Calculated properties

[LDA on r2SCAN+rVV10 geometries] unsupported (001) nanosheet comprising 6 cationic layers of antipolar Pbca-ZrO2, 2 O replaced with 2 NH per face per 53 Å² surface unit cell, indices based on a 10.1 × 5.3 × 5.1 Å unit cell (remark: not checked against measurements): surface energy (mean of both faces, relative to the crystal and free NH3 and H2O at 0 K) = 2.5 J/m², E_form referenced to monoclinic P21/c bulk and free molecular NH3 and H2O at 0 K = 722.0 meV per cation, E(parent bulk) − E(monoclinic P21/c bulk) = 26.4 meV per cation
[HSE06 + one-dimensional multiphonon theory] rutile SnO2 (P42/mnm), Ir on Sn's site, net spin 2 μB at charge +1 and 1 μB at charge 0 (remark: other routes probably dominate; depends on where the coupling is taken; such values missed their lab check badly, and real capture can be far faster): direct multiphonon hole capture cross-section at 300 K, charge state 0 = 3.1e-22 cm², direct multiphonon hole capture cross-section at 150 K, charge state 0 = 1.9e-22 cm², direct multiphonon hole capture cross-section at 450 K, charge state 0 = 7.9e-22 cm², nonradiative hole capture coefficient at 300 K, direct multiphonon emission, for a centre initially in charge state 0 = 3.1e-15 cm³/s, activation energy of the hole capture cross section near 300 K for charge state 0 = 0.04 eV
[PBE0-D3(BJ) on r2SCAN+rVV10 geometries] non-crystalline ZnSnO3, reaction Sn-O + H2O → Sn-OH + H-O of one molecule with one Sn-O bond, at one 2.29 Å Sn–O bond chosen for a low-energy product, with the attacked Sn bonded to 6 O and the leaving O bonded to 2 Zn and 2 Sn at 97°, 102° and 133° to the bond (remark: the same calculation in r2SCAN+rVV10 missed its lab check on reaction energies; a learned potential made the glass; other bonds change too; the search is unsure in glasses with a metal; the attacked bond doesn't fully break): ΔEr with respect to the isolated gas molecule and the empty glass host (exothermic if < 0) = -0.15 eV
[harmonic transition-state theory on r2SCAN+rVV10//rev-vdW-DF2] H2* + O* → OH* + H* step on the Al/Ru-terminated (110) facet of RuAl (remark: the same calculation in rev-vdW-DF2 missed its lab check on barriers; DFT didn't follow the whole path; the slab's lower magnetic state isn't used): log10 of the forward rate constant in s⁻¹ at 200 °C, per site at unit coverages = -3.5, log10 of the forward rate constant in s⁻¹ at 300 °C, per site at unit coverages = -0.6, log10 of the forward rate constant in s⁻¹ at 400 °C, per site at unit coverages = 1.4, log10 of the backward rate constant in site⁻¹ s⁻¹ at 300 °C and unit coverages = 1.2
[r2SCAN on HSE06 geometries] 4H-SiC (P63mc), vanadium (V, which isn't a vacancy) on Si's site next to interstitial F, 4H polytype, charge -2, spin 1, on the hexagonal site of Si, about Cs symmetry, nucleus: Si with 1 F at 1.86 Å and 4 C at 1.88 to 1.95 Å, 3.08 Å from the atom with the most spin, mean of 2 alike (remark: the isotropic part lacks core polarization): Si-29 contact hyperfine constant = -20.0 MHz, axial component b of the ²⁹Si hyperfine tensor (A∥ = a + 2b) = -1.14 MHz
[r2SCAN + Landauer transport] Sc at the Σ17 (410)[001] symmetric tilt grain boundary in fcc Cu, substituting for Cu, 3.79 solute atoms per nm² (remark: this method missed its lab check on pure metals' clean boundaries; may not be converged): solute-induced increase in specific grain boundary resistance = 0.12 fΩ m², areal resistance = 0.250 fΩ m², average electron reflection coefficient = 22.1 %, areal Landauer conductance = 0.8854 ×10¹⁵ S/m²
[finite-field PBEsol] amorphous SiO2 surface model (OH coverage = 4.1 nm⁻²), those unreacted O-H bonds that were held in place (4 per cell) around the step O-H* + SiMe3Cl → O-SiMe2Cl* + CH4, 1.5 nm² supercell (remark: not checked against measurements; one small patch, and a learned potential made the glass; each bond is taken as a local mode): ΣI_IR of their stretches (before the step, E ∥ surface normal) = 33 km/mol
[r2SCAN+rVV10] substitutional CO on the S site in freestanding single-layer 1T-HfS2 (remark: the same atoms are lower as another defect; a lower bound, as the guest's own compounds aren't counted; not checked against measurements): E_f(q=0) under Hf-rich conditions with graphite and O2 gas as the C and O references = -1.06 eV, E_f(q=0) under S-rich conditions with graphite and O2 gas as the C and O references = 1.54 eV
[PBEsol ΔSCF on HSE06 geometries] bilayer of a-HfO2 on top of a-Al2O3, Hf atom (bonded to 6 O at 2.05 to 2.26 Å; 2.6 Å from the defect's centre; 3.4 Å into the amorphous HfO2 from the interface) at an O vacancy (charge 0; 5.1 Å into the amorphous HfO2 from the interface) in a stack (remark: atoms' shifts narrowly missed their lab check; one small model of the interface; the frozen core made Hf's shifts 21% too large in test molecules): ΔEB(Hf 4f) relative to the same atom in the defect-free system = -0.58 eV, initial-state term of ΔEB(Hf 4f) relative to the same atom in the defect-free model = -0.19 eV, Hf 4f chemical shift due to final-state effects, relative to the same atom in the defect-free system = -0.39 eV
[transition-state theory on HSE06-D3(BJ)//r2SCAN+rVV10 with a ωB97M-V cluster correction] (0001) surface of β-Si3N4 terminated by NH2 (6.0 nm⁻²) and NH (6.0 nm⁻²), etch step (*N)2(*NH)SiCl + H2O(g) → (*N)2(*NH)Si(OH) + HCl(g) (H2O replacing Cl), 1.50 nm² supercell (remark: r2SCAN+rVV10 missed its lab check on barriers; the saddle may be that of another motion): log10 of the reaction rate per free site in s⁻¹ from the gas phase at 1 Torr and 25 °C = -20.3, log10 of the reaction rate per free site in s⁻¹ from the gas phase at 1 Torr and 250 °C = -10.0, log10 of the reaction rate per free site in s⁻¹ from the gas phase at 1 Torr and 600 °C = -4.4, log10 k (k in s⁻¹, reaction from the adsorbed state, 25 °C) = -16.3, log10 k (k in s⁻¹, reaction from the adsorbed state, 250 °C) = -3.7, log10 k (k in s⁻¹, reaction from the adsorbed state, 600 °C) = 3.1
[GGA-PBEsol] hydroxylated monoclinic HfO2(-111), with 2.3 terminal OH and 2.3 bridging OH per nm², band of the bend of OH bonded to three Hf (the higher in wavenumber of 2 such; one mode per cell) at the reacting site after the step O-H* + O-MoO2Cl* → (O)2MoO2* + HCl (earlier: MoO2Cl2 binds at O-H and loses Cl as HCl), 1.3 nm² cell (remark: not checked against measurements; other bonds also changed, which the equation doesn't show; the product may have lower forms): out-of-plane IR intensity per cell = 0.1 km/mol
[r2SCAN+rVV10] wurtzite Al0.67Sc0.33N(0001) film sandwiched between two Pt(111) electrodes under short-circuit boundary conditions, 8 cation planes thick, ordered alloy (minority cations in zigzag chains), epitaxially strained fcc Pt, ideally abrupt interfaces, single polar domain, Ta as the top electrode's first atomic plane, P down, away from the top interface (remark: not checked against measurements; an electrode reconstructed): film-center-to-bulk ratio of out-of-plane polarization = 107 %